Q: What does PBE give for Li2CdSiGe2(11-20) in #160 (film thickness 8.7 Å)?
A: The surface formation energy is 0.4 J m-2.

Q: What does PET-OMat-S+D3(BJ) (machine-learned potential) give for InBPSb(11-20) in #156 (film thickness 5.8 Å)?
A: The surface formation energy is 0.8 J m-2.